LiTl2TiCl6 (C2/m) | r2SCAN+U+rVV10 shifted to the HSE06 gap | refractive index at 35° from [001] at a wavelength of 589 nm 2.00 | n_b(589 nm) 2.02 | refractive index at 589 nm in a direction 37° from the a axis 2.03
rhombohedral La2MgHfO6 (R-3) | r2SCAN shifted to the HSE06 gap | RI at 589 nm (polarization ⊥ c) 2.07 | RI at 589 nm (along c) 1.99
triclinic C10H4CuN5O2 (P-1) | r2SCAN+rVV10 shifted to the HSE06 gap | 589 nm refractive index along an indicatrix axis inclined at 36° to b 1.65 | refractive index at 37° from [001] at a wavelength of 589 nm 2.49 | refractive index at 589 nm in a direction 37° from the a axis 3.57
triclinic BaYMnS4 (P-1) | r2SCAN shifted to the HSE06 gap | refractive index at 34° from [001] at a wavelength of 589 nm 2.53 | 589 nm refractive index along an indicatrix axis inclined at 22° to b 2.84 | refractive index at 589 nm in a direction 17° from the a axis 3.65
orthorhombic BaYAgTe3 (Cmcm) | r2SCAN+rVV10 shifted to the HSE06 gap | refractive index at 589 nm for light polarized along a 3.18 | n_b(589 nm) 3.18 | RI at 589 nm (along c) 3.20
triclinic ThV2O7·2H2O (P-1) | r2SCAN shifted to the HSE06 gap | refractive index at 37° from [001] at a wavelength of 589 nm 1.92 | 589 nm refractive index along an indicatrix axis inclined at 51° to b 1.96 | refractive index at 589 nm in a direction 15° from the a axis 2.03
trigonal WTeSe (P-3m1) | r2SCAN+rVV10 shifted to the HSE06 gap | RI at 589 nm (polarization ⊥ c) 4.70 | RI at 589 nm (along c) 3.60
triclinic Na3AlF7 (P-1) | r2SCAN shifted to the HSE06 gap | 589 nm refractive index along an indicatrix axis inclined at 28° to b 1.35 | refractive index at 589 nm in a direction 31° from the a axis 1.35 | refractive index at 32° from [001] at a wavelength of 589 nm 1.96